DFT results

CuAlTe2 (R-3m) was studied in DFT (PBE), where its density ρ equals 6.306 g/cc, its average nearest-neighbor distance ⟨dNN⟩ equals 2.826 angstrom, its lattice parameter along the a axis equals 4.016 angstrom, its unit cell dimension c equals 19.56 angstrom and its average of the 6 shortest interatomic distances from the Cu site equals 2.817 angstrom. Experiment gives CuAlTe2 (chalcopyrite, I-42d) a density of 5.5 g/cm³.

Within DFT (PBEsol), ordered PbZr0.5Ti0.5O3 (#99) is found to have a density ρ of 7.968 g/cc, an average nearest-neighbor distance ⟨dNN⟩ of 2.035 angstrom, a lattice parameter along the a axis of 5.629 angstrom, a unit cell dimension c of 4.272 angstrom and a minimum pair distance r_min around Pb sites of 2.517 angstrom.

ordered Ge0.5Sn0.5S0.75Se0.25 (#6) was studied in DFT (PBEsol), where its density ρ equals 5.253 g/cc, its average nearest-neighbor distance ⟨dNN⟩ equals 2.660 angstrom, its lattice parameter along the a axis equals 6.876 angstrom, its unit cell dimension b equals 3.934 angstrom, its unit cell dimension c equals 6.891 angstrom and its β (conventional cell) equals 108.9 degrees.

Within DFT (PBEsol), InGd (#221) is found to have a density ρ of 8.606 g/cc, an average nearest-neighbor distance ⟨dNN⟩ of 3.243 angstrom, a lattice parameter along the a axis of 3.744 angstrom and an average of the 8 shortest interatomic distances from the Gd site of 3.243 angstrom. Measurements on it find a = 3.83 Å (CsCl type, X-ray diffraction).